- amorphous SiO2 surface at a coverage of 4.1 Si-CH3 groups per nm², Hf atom (bonded to 4 Cl, and to 2 O of the surface) of intact adsorbed HfCl4, θ = 0.69 nm⁻²: r2SCAN+rVV10 (remark: one small patch, and a learned potential made the glass; at best metastable, as a reacted form is lower) shortest bond length Hf-Cl 2.32 Å, longest bond length Hf-Cl 2.40 Å, shortest bond length Hf-O (to the surface) 2.35 Å, longest bond length Hf-O (to the surface) 2.40 Å, height above the adsorbate-free surface's top heavy atom 0.5 Å
- AlN(10-10) with one NH2 on each surface Al atom and one H on each surface N atom, Hf atom (in Cl3Hf; bonded to 3 Cl, and to 2 N of the surface) of the adsorbed product of the step N-H* + HfCl4 → N-HfCl3* + HCl, θ = 1.08 nm⁻²: r2SCAN+rVV10 (remark: the product may have lower forms) shortest bond length Hf-Cl 2.36 Å, longest bond length Hf-Cl 2.44 Å, shortest bond length Hf-N (to the surface) 1.95 Å, longest bond length Hf-N (to the surface) 2.33 Å, height above the adsorbate-free surface's top heavy atom 1.4 Å